Na5GdO4 (Pmmn), O self-interstitial (O_i) by r2SCAN → binding energy of an extra oxygen atom to the host lattice 0.25 eV, change in cell volume induced by one extra oxygen atom 8.2 Å³, change in total cell magnetisation on addition of one oxygen atom 0.00 μ_B
Nb5GaSn3 (P63/mcm), interstitial O by r2SCAN → binding energy of an extra oxygen atom to the host lattice 1.50 eV, change in cell volume induced by one extra oxygen atom 12.3 Å³, change in total cell magnetisation on addition of one oxygen atom 0.00 μ_B
Rb26Si6O25 (P3), O self-interstitial (O_i) by r2SCAN → binding energy of an extra oxygen atom to the host lattice 1.04 eV, change in cell volume induced by one extra oxygen atom -5.2 Å³, change in total cell magnetisation on addition of one oxygen atom 0.00 μ_B
Cs3Gd(PO4)2 (P21), interstitial O by r2SCAN → binding energy of an extra oxygen atom to the host lattice -1.06 eV, change in cell volume induced by one extra oxygen atom 10.0 Å³, change in total cell magnetisation on addition of one oxygen atom 0.00 μ_B
CsGdO2 (P63/mmc), O self-interstitial (O_i) by r2SCAN → binding energy of an extra oxygen atom to the host lattice -0.33 eV, change in cell volume induced by one extra oxygen atom 11.1 Å³, change in total cell magnetisation on addition of one oxygen atom 0.00 μ_B
La2CuO4 (Cmce), interstitial O by r2SCAN → binding energy of an extra oxygen atom to the host lattice -0.22 eV, change in cell volume induced by one extra oxygen atom 4.5 Å³, change in total cell magnetisation on addition of one oxygen atom 0.00 μ_B
KGdO2 (R-3m), O self-interstitial (O_i) by r2SCAN → binding energy of an extra oxygen atom to the host lattice -0.45 eV, change in cell volume induced by one extra oxygen atom 9.0 Å³, change in total cell magnetisation on addition of one oxygen atom 0.00 μ_B
K6Zn2O5 (C2/m), interstitial O by r2SCAN → binding energy of an extra oxygen atom to the host lattice 0.36 eV, change in cell volume induced by one extra oxygen atom 7.2 Å³, change in total cell magnetisation on addition of one oxygen atom 0.00 μ_B
Ba3ZrO5 (P4/mmm), O self-interstitial (O_i) by PBE → binding energy of an extra oxygen atom to the host lattice 0.40 eV, change in cell volume induced by one extra oxygen atom 9.6 Å³, change in total cell magnetisation on addition of one oxygen atom 0.00 μ_B
Cs3Rb4GdO5 (P1), O self-interstitial (O_i) by r2SCAN → binding energy of an extra oxygen atom to the host lattice 1.04 eV, change in cell volume induced by one extra oxygen atom 10.0 Å³, change in total cell magnetisation on addition of one oxygen atom 0.00 μ_B
half-Heusler TiNiGe (F-43m), O interstitial (O_i) by r2SCAN → binding energy of an extra oxygen atom to the host lattice 1.42 eV, change in cell volume induced by one extra oxygen atom 9.5 Å³, change in total cell magnetisation on addition of one oxygen atom 0.00 μ_B
Sr2DyCu3O6 (P4/mmm), interstitial O by r2SCAN (remark: 4f moments left out) → binding energy of an extra oxygen atom to the host lattice 1.20 eV, change in cell volume induced by one extra oxygen atom -0.5 Å³, change in total cell magnetisation on addition of one oxygen atom 0.00 μ_B, unsigned volume change induced by one extra oxygen atom 0.5 Å³